Crystal; Space group; System; Method; Remark; Valence band maximum below the vacuum level [eV]
orthorhombic FrZnI₃; Cmc2₁, orthorhombic; (010) surface, d_slab = 14.7 Å; mBEEF; -; 6.4
monoclinic ScBiO₃; P2₁/c, monoclinic; (100) surface, d_slab = 13.0 Å; DFT-PBEsol; -; 5.8
monoclinic IrSiTe; P2₁/c, monoclinic; (100) surface, d_slab = 11.5 Å; revTPSS; -; 5.1
Mg₂BN₂Br; -; (010)-oriented film, around 10 Å in thickness; WC; -; 5.1
rhombohedral Bi₂PoSe₂; R3m, rhombohedral; freestanding sheet, 2 ML; rVV10; doubtful; 6.1
KTlS; P21/m; (100) surface, 5.6 Å film; vdW-DF3-opt1; -; 3.6
monoclinic HfTiS₄; C2/m, monoclinic; freestanding sheet, 2 ML; r2SCAN+D3(BJ); -; 6.4
orthorhombic GaB₄As₅; Imm2, orthorhombic; (100) surface, d_slab = 3.5 Å; WC; -; 5.4
MgZnO2; Pna21; (100) surface, 8.5 Å film; DFT-HSE06; -; 6.6
trigonal MoZnInF₆; P312, trigonal; (112̄0) surface, d_slab = 11.0 Å; DFT (LDA); -; 4.4
monoclinic CdZn₃Te₄; Cm, monoclinic; (010) surface, d_slab = 10.9 Å; r2SCAN+D4; -; 5.4
PdCl₂; -; neutral V_Pd defect in a sheet, 36-atom simulation cell; DFT-HSE06; -; 7.7
Ga3AlN2P2; R3m; (11-20) surface, 8.8 Å film; vdW-DF3-opt2; -; 5.3
trigonal Sc₂CF₂; P3̄m1, trigonal; freestanding sheet, 2 ML; r2SCAN+rVV10; -; 5.2
monoclinic Ba₂Y₂O₅; C2/m, monoclinic; (010) surface, d_slab = 4.3 Å; DFT (LDA); -; 3.5
BaMgAsH; P3m1; (11-20) surface, 6.8 Å film; DFT-r2SCAN; -; 4.1
cubic YGaF₆; Fm3̄m, cubic; (001) surface, d_slab = 8.1 Å; r2SCAN+D3(BJ)-ATM; -; 9.4
Mn2HfWO8; Cmmm; (010) surface, 3.5 Å film; DFT-PBEsol; not the ground state; 7.0
β-NaGaO₂; -; (010) surface, d_slab = 10.8 Å; BEEF-vdW; -; 6.0
B₄CO₄; -; (110)-oriented film, ~12 Å thick, indexed on the ordered crystal's axes, outermost O replaced by S; MVS; -; 6.7
orthorhombic HfO₂; Pmn2₁, orthorhombic; (100) surface, d_slab = 8.5 Å; DFT-HSE06; -; 6.2
trigonal Pb₂CdSeTe₂; P3m1, trigonal; (112̄0) surface, d_slab = 8.7 Å; MS1; -; 4.9
rhombohedral CdInSbSe; R3m, rhombohedral; (112̄0) surface, d_slab = 9.0 Å; DFT-HSE06; -; 5.5
Hg3ZnSe4; I-42m; (100) surface, 9.0 Å film; DFT-PBEsol; -; 5.9
monoclinic AgBi₂S₃Cl; P2₁/m, monoclinic; (010) surface, d_slab = 9.9 Å; PBEsol+D3(BJ); -; 5.2
monoclinic Ge₅Si; C2/m, monoclinic; (001) surface, 10.2 Å film with H-terminated surfaces; DFT-r2SCAN; -; 4.8
monoclinic NaLiZnSe₂; C2/m, monoclinic; (110) surface, d_slab = 7.6 Å; DFT-r2SCAN; -; 5.5
CoCrO4; Cmcm; (110) surface, 8.9 Å film; DFT-HSE06; -; 6.4
Cd3Zn2SeTe4; I-4m2; (100) surface, 8.8 Å film; DFT (LDA); -; 5.4
monoclinic CaAg₂ZnF₈; C2/m, monoclinic; (010) surface, d_slab = 6.9 Å; r2SCAN+D3(BJ); -; 8.0
monoclinic HfS₂Cl₂; C2/m, monoclinic; freestanding sheet, 1 monolayer; r2SCAN+D3(BJ); -; 6.4
monoclinic Cd₂SnO₄; C2/m, monoclinic; (010) surface, d_slab = 8.2 Å; DFT-PBEsol; -; 5.9